First-principles data

Formula; Symmetry; Theory; Result
Bi2ZnZr6; P-62m, No. 189; r2SCAN meta-GGA; bulk modulus 108 GPa
Al2AuNb; P4/mmm, No. 123; the RPA on formation and cohesion (on r2SCAN's orbitals); "cohesive energy by the RPA 4.60 eV per atom; formation energy by the RPA -0.429 eV per atom"